KLaZr2O6 in P4/mmm
functional: SevenNet-0 (machine-learned potential)
remark: without LO-TO splitting
highest zone-center phonon: 743 cm⁻¹